Compound, Symmetry, System, Functional, Remark, Substitution energy E_sub [eV]
Ba2ScP2, C2/c, "C substituting for P, 1 in 12", r²SCAN+SOC, doubtful: it includes the strain energy of another functional's geometry, 3.20
tetragonal Ba4GeP, #123, "point defect As_P, site fraction 1/4", HSE, -, -0.30
monoclinic ordered Ba0.5Ca0.5AgZn, #12, "point defect Sr_Ca, site fraction 1/4", HSE, -, 0.26
ZrPd2Sb, P63/mmc, "As substituting for Sb, 1 in 8", HSE, -, 0.31
cubic MgTiAuAg, #216, "point defect Cu_Ag, site fraction 1/8", SevenNet-0 (machine-learned potential), -, -0.11
monoclinic Rb2OsF2Br4, #12, "point defect Ta_Os, site fraction 1/4", MS-PBEl, doubtful: it includes the strain energy of another functional's geometry, -5.26
rhombohedral Ta2W5, #166, "point defect Mo_W (next to 4 Ta and 4 W), site fraction 1/20", r²SCAN, -, -0.11
monoclinic La6Sb5Se, #12, "point defect K_La (site 1 of 2), site fraction 1/18", BEEF-vdW, doubtful: it includes the strain energy of another functional's geometry, 2.01
trigonal ordered W0.75Mo0.25SSe0.5Te0.5, #156, "point defect P_S (site 4 of 4), site fraction 1/16", r²SCAN+D3(BJ)-ATM, doubtful: it includes the strain energy of another functional's geometry, 1.47
AlB2-type TiB2, P6/mmm, "Cd substituting for Ti, 1 in 8", rMS-RPBEl, -, 6.60
trigonal TaCrN, #157, "point defect S_N (site 2 of 2), site fraction 1/9", GGA-PBEsol, -, 0.85
HgIn4P4S, R3m, "As substituting for S, 1 in 4", PET-OMat-S (machine-learned potential), -, 1.19
tetragonal Ru2Ir9Co, #123, "point defect Rh_Co, site fraction 1/4", r²SCAN, doubtful: it includes the strain energy of another functional's geometry, -0.37
cubic Ti2C, #227, "point defect Ge_Ti, site fraction 1/32", MACE-MPA-0 (machine-learned potential), -, 2.14
ZnGeO3 ilmenite, -, "point defect Cd_Zn, site fraction 1/8", GGA-PBEsol, -, 0.96
cubic MgYAu2, #225, "point defect Ni_Au, site fraction 1/16", r²SCAN, -, 1.40
monoclinic ordered SnMoS3.5Te0.5, #8, "point defect W_Mo, site fraction 1/6", HSE, -, 0.10
rhombohedral Cd2HgO3, #166, "point defect Au_Cd, site fraction 1/8", r²SCAN, -, 3.33
tetragonal ordered In0.125Ga0.625Al0.25N, #115, "point defect P_N (next to 1 Al and 3 Ga), site fraction 1/16", PET-OMat-S (machine-learned potential), -, 1.93
stannite-type Cu2ZnSnS4, -, "point defect Rh_Zn, site fraction 1/4", r²SCAN+D3(BJ), "doubtful: the run may have ended in a false, metastable or unconverged electronic or spin state", 2.25
tetragonal Sc12ZrIn3, #123, "point defect Sn_In (site 2 of 2), site fraction 1/6", mBEEF, doubtful: it includes the strain energy of another functional's geometry, -0.40
orthorhombic La2Ni3AlGe4, #21, "point defect Si_Ge (site 1 of 3), site fraction 1/12", r²SCAN, -, -0.23
chalcopyrite ZnSnP2, I-42d, "Nb substituting for Sn, 1 in 8", revTPSS, doubtful: it includes the strain energy of another functional's geometry, 1.02
ThSi2-type YSi2, #141, "point defect Sr_Y, site fraction 1/10", r²SCAN, -, 0.82
monoclinic NiWO4, -, "point defect Cu_Ni, site fraction 1/4", r²SCAN, doubtful: it includes the strain energy of another functional's geometry, 1.48
monoclinic Ba3Mg2As4, #12, "point defect Rb_Ba (6-fold site), site fraction 1/12", HSE, doubtful: it includes the strain energy of another functional's geometry, 2.15
C11b Cr2Al, I4/mmm, "Nb substituting for Al, 1 in 9", r²SCAN, -, 0.61
orthorhombic Y2TaPt4Ge3, #21, "point defect Bi_Ge (5-fold site), site fraction 1/9", HSE, -, 1.48
tetragonal BaIrGa6, #123, "point defect K_Ba, site fraction 1/4", GGA-PBEsol, -, 1.72
orthorhombic Ba2Au5As3, #21, "point defect Pb_Au (site 4 of 4), site fraction 1/15", HSE, doubtful: it includes the strain energy of another functional's geometry, 0.43
rhombohedral LaMnAl3, #166, "point defect Co_Mn, site fraction 1/7", r²SCAN, -, -0.74
orthorhombic ZrSnS4, #31, "point defect Mo_Sn, site fraction 1/4", SCAN+rVV10, -, -0.32